DFT results

| Crystal | Symmetry | System | Theory | Remark | Specific surface energy [J/m²] | measured |
|---|---|---|---|---|---|---|
| (100)-oriented Mg<sub>6</sub>CuZn surface | No. 139 | 4.4 Å film | GGA-PBEsol | - | 0.82 | - |
| (110)-oriented rock-salt SrPo surface | - | 11.9 Å film | r²SCAN | - | 0.60 | - |
| Cs2PdS2 | Immm | (010) surface, 11.0 Å film | r²SCAN+SOC | - | 0.51 | - |
| AgCu5Zn4 | P4/mmm | (110) surface, 4.2 Å film | GGA-PBEsol | doubtful: the cells may differ in a second way, such as a distortion that only some of them made, so their differences needn't come from the stated change | 1.27 | - |
| (110)-oriented Zr<sub>3</sub>FeN surface | No. 63 | 9.3 Å film | PET-OMat-S (machine-learned potential) | - | 1.71 | - |
| (010)-oriented Ge<sub>2</sub>Si<sub>5</sub>C surface | No. 8 | 9.2 Å film | r²SCAN+D3(BJ)+SOC | doubtful: it includes the strain energy of another functional's geometry | 1.12 | - |
| (10-10)-oriented La<sub>3</sub>CoAl<sub>3</sub>Si<sub>2</sub> surface | No. 189 | 12.2 Å film | HSE | doubtful: it includes the strain energy of another functional's geometry | 1.11 | - |
| (100)-oriented LaPtAuAl<sub>5</sub> surface | No. 44 | 8.3 Å film | r²SCAN | - | 1.28 | - |
| (010)-oriented Y<sub>6</sub>Bi<sub>5</sub>Te surface | No. 12 | 6.6 Å film | LDA | doubtful: it includes the strain energy of another functional's geometry | 1.29 | - |
| (010)-oriented Cd<sub>3</sub>Se<sub>2</sub>Te surface | No. 9 | 11.4 Å film | vdW-DF-cx | doubtful: it includes the strain energy of another functional's geometry | 0.35 | - |
| (100)-oriented Ba<sub>3</sub>Al<sub>2</sub>GeSi surface | No. 44 | 10.7 Å film | r²SCAN | - | 0.82 | - |
| (10-11)-oriented 4H-Ag surface | - | 6.6 Å film | MS-PBEl | doubtful: it includes the strain energy of another functional's geometry | 0.89 | Ag (Fm-3m): mean surface energy = 1.1 J/m² (at the melting point) |
| (010)-oriented HfTiBi surface | No. 62 | 7.6 Å film | rev-vdW-DF2 | doubtful: it includes the strain energy of another functional's geometry | 1.61 | - |
| (100)-oriented GdPt<sub>2</sub>Si<sub>2</sub> surface | No. 129 | 8.3 Å film | BEEF-vdW | doubtful: it includes the strain energy of another functional's geometry | 1.27 | - |
| (001)-oriented TiCuSb surface | No. 139 | 6.7 Å film | LDA | doubtful: it includes the strain energy of another functional's geometry | 1.05 | - |
| (11-20)-oriented SrCaAg<sub>2</sub>As<sub>2</sub> surface | No. 164 | 4.5 Å film | GGA-PBEsol | - | 0.83 | - |
| (100)-oriented ScZr<sub>7</sub> surface | No. 71 | 7.8 Å film | GGA-PBEsol | - | 1.90 | - |
| (11-20)-oriented SrRh<sub>2</sub>O<sub>6</sub> surface | No. 162 | 10.4 Å film | HSE | doubtful: it includes the strain energy of another functional's geometry | 0.81 | - |
| Mg3Y3IrPt2 | P-62m | (10-10) surface, 18.9 Å film | HSE | doubtful: it includes the strain energy of another functional's geometry | 1.20 | - |
| (010)-oriented MgPb<sub>2</sub>SnSe<sub>4</sub> surface | No. 12 | 4.2 Å film | GGA-PBEsol | - | 0.25 | - |
| (110)-oriented Mo<sub>5</sub>Ag surface | No. 12 | 7.7 Å film | HISS | doubtful: it includes the strain energy of another functional's geometry | 3.08 | - |
| AgSn4 | P4/nbm | (101) surface, 6.6 Å film | HSE | doubtful: it includes the strain energy of another functional's geometry | 0.44 | - |
| (010)-oriented La<sub>6</sub>Te<sub>3</sub>SeS<sub>2</sub> surface | No. 12 | 6.4 Å film | vdW-DF | doubtful: it includes the strain energy of another functional's geometry | 0.89 | - |
| Ge5S2Se2Te | Cm | (010) surface, 3.9 Å film | rev-vdW-DF2 | - | 0.35 | - |